{"formula": "Si vacancy with N in place of C beside it near the interface of SiO2 on the polar faces of 4H-SiC", "case": "at a depth of 3.2 Å in 4H-SiC, measured from interface 1 between its Si face (0001) and SiO2", "xc": "DFT (r2SCAN)", "remark": "one site in one model; one charge is only metastable; the defect moves or rebonds away from this site; its rebonding leaves an atom further out short of a bond; a broken-symmetry spin state; the same calculation in HSE06 missed its lab check", "thermodynamic charge-state transition energy (+3/0) measured from the valence band top of 4H-SiC [eV]": -0.07}